Computed values

K2AuSb (Cmcm), (310) slab, terminated by Sb over 2 K, from the bulk band edges by HSE06 → electron affinity 1.65 eV
C16H26Cu2N4O12 (P-1), (10-1) slab, terminated by H (out of CH3O2) over H (out of H2O), CH (out of CH2O), H, C, H, 2 H, H, O, HO (out of CH2O), C, HO (out of H2O), C3N, CH2O2 (out of CH3O2) and O, from the bulk band edges by r2SCAN+rVV10 → electron affinity 3.56 eV
chalcopyrite GaAs0.5P0.5, (110) slab, terminated by Ga2AsP over Ga2AsP, from the bulk band edges by HSE06 → electron affinity 3.44 eV
LaFe3(BO3)4 (R32), (11-23) slab, terminated by O over 2 O and LaO, from the bulk band edges by HSE06 → electron affinity 3.77 eV